{"formula": "corundum (Al2O3)", "case": "defect pair of calcium substituting for aluminum and carbon substituting for aluminum (Ca_Al–C_Al), charge -2, C1 symmetry, local vibrational mode: the 2nd highest of 2, mainly a stretch of O-C", "xc": "DFT (r2SCAN)", "remark": "its lab check passed, but had no case like this", "harmonic wavenumber [cm-1]": 1000, "harmonic wavenumber (¹³C in place of ¹²C at the defect's C) [cm-1]": 978, "harmonic wavenumber (¹⁸O in place of ¹⁶O at an O 1.39 Å from the defect's C) [cm-1]": 987}
{"formula": "α-quartz SiO2", "sg": "P3221", "case": "B on Si's site next to interstitial K, charge 0, C1 symmetry, local vibrational mode: the 2nd highest of 2, in a phonon gap", "xc": "PBEsol at r²SCAN's lattice", "remark": "its lab check passed, but had no case like this; the structure may be metastable in r2SCAN; may lie within the host's longitudinal optical band", "harmonic wavenumber [cm-1]": 894}
{"formula": "otherwise hydrogen-saturated 2×1 silicon (001) surface", "case": "band of the Si-C stretch of CH3 bonded to Si (mixed with the wag of SiH2 bonded to C and Ge; one mode per cell) at the reacting site after the step SiH3CH3(g) → SiH2CH3* + H* (at the two atoms of one dimer (bare Ge and bare Ge)), 2.4 nm² supercell", "xc": "rev-vdW-DF2", "remark": "the product may have lower forms", "harmonic wavenumber [cm-1]": 690}
{"formula": "C", "sg": "Fd-3m", "case": "Si on C's site next to interstitial H, charge -1, C3v symmetry, local vibrational mode: the highest of 2, mainly a stretch of Si-H", "xc": "PBEsol at r²SCAN's lattice", "harmonic wavenumber [cm-1]": 2637}
{"formula": "beta-Si3N4", "sg": "P63/m", "case": "C on Si's site next to P on Si's site, charge +1, Cs symmetry, local vibrational mode: the 3rd highest of 5", "xc": "DFT (r2SCAN)", "harmonic wavenumber [cm-1]": 1200, "harmonic wavenumber (¹³C in place of ¹²C at the defect's C) [cm-1]": 1173}
{"formula": "H/4H-SiC(0001) (1 ML, Si on-top sites)", "case": "loss peak (mostly the Si-H stretch of SiH bonded to three C) in the infrared difference spectrum (after less before, reacting groups only, field normal to the surface, 20 cm-1 line width) of the step Si-H* + SiMe3(NMe2) → Si-SiMe3* + HNMe2, 1.0 nm² supercell", "xc": "r²SCAN+rVV10", "remark": "the product may have lower forms", "harmonic wavenumber [cm-1]": 2187}
{"formula": "hydroxyl-terminated monoclinic HfO2(-111) with 2.3 terminal and 2.3 bridged OH per nm²", "case": "band of the skeletal bend at Hf bonded to F and six O (mixed with the Hf-O stretch of OH bonded to two Hf; skeletal bend at OH bonded to two Hf; the 4th highest in wavenumber of 4 such; one mode per cell) at the reacting site after the step O-H* + WF6 → O-WF5* + HF, 1.3 nm² supercell", "xc": "r²SCAN+rVV10", "remark": "such values missed their lab check in r2SCAN+rVV10; the product may have lower forms; less sure, as it couples to atoms that were held", "harmonic wavenumber [cm-1]": 440, "harmonic wavenumber with D in place of H [cm-1]": 433}